At the r²SCAN level, Na7Lu8AuS16 (P2) shows a density of 5.36 g/cm³, an energy above competing phases of 21 meV/atom and a cohesive energy of 4.91 eV/atom. At the r²SCAN level, HfIr2Pt (P-3m1, No. 164) shows a density of 20.33 g/cm³, an energy above competing phases of 1 meV/atom, a cohesive energy of 7.53 eV/atom and a states at Fermi level of 0.41 per eV per atom. At the r²SCAN level, beta-Dy (without spin polarization) shows a density of 8.45 g/cm³ and a states at Fermi level of 2.195 per eV per atom. As measured, Dy (β bcc, Im-3m) has a density of 8.23 g/cm³ (1654 K). According to r²SCAN, Hf2N2Te (P-3m1, No. 164) has a density of 10.41 g/cm³, a cohesive energy of 6.54 eV/atom and a states at Fermi level of 0.10 per eV per atom.